Simulation summary

formula	space group	system	theory	result
ZnSrC2O6	R-3, rhombohedral	-	BEEF-vdW	Debye temperature derived from elastic moduli 404.0 K
InHCl	Immm, orthorhombic	lattice fixed to that of InHBr	DFT-LDA	calculated band gap 1.3 eV